Calculated properties

| Formula | Symmetry | Case | Theory | Remark | Result |
|---|---|---|---|---|---|
| NiRh2Ti3 | P-3m1 | - | PET-OMat-S (machine-learned potential) | - | V/N 14.6 A^3/atom |
| C12H24N2S2 | P-1 | at 3 GPa | HSE06+D3(BJ) | doubtful: the cell isn't fully relaxed | calculated smallest valence-to-conduction band gap at the same k-point 2.973 eV; hole conductivity effective mass (directional harmonic mean) 4.224 m_0 |
| Os2BC3 | Fmm2 | - | DFT-PBEsol | - | average DOS within approximately ±0.4 eV of the Fermi level 0.381 states/eV per atom; Voigt–Reuss–Hill shear modulus 106.7 GPa; Hill Young's modulus EH 274.5 GPa; Poisson's ratio (Voigt–Reuss–Hill average) 0.286; isotropic aggregate VP 5.377 km s⁻¹; transverse elastic wave velocity in the polycrystal 2.945 km s⁻¹ |
| Zr2NiAs2 | P63/mmc | - | DFT-r2SCAN | - | V/N 17.5 A^3/atom |